Calculated properties

Calculations on Ba3LaSb3 [R3c] with DFT (r2SCAN) yield a density of 5.53 g/cm³, an E_hull (compound itself excluded from the hull) of -26 meV per atom and an energy of cohesion of 3.92 eV/atom.